Computed values

r2SCAN run on HgAsP(1 1 1) surface (space group P41212, No. 92) (remark: may be polar) finished: surface energy = 0.45 J/m2
ensemble Monte Carlo (on r2SCAN's valleys corrected by HSE06, with an input set by hand) run on ordered Ge0.75Si0.25S2 (space group P-42m, No. 111), bands: hse06, direction: fastest, kelvin: 300, field: 100, length: 50, deformation: 0.5 (remark: with an input chosen by hand) finished: electron mobility along the field by Monte Carlo = 250 cm²/(V s)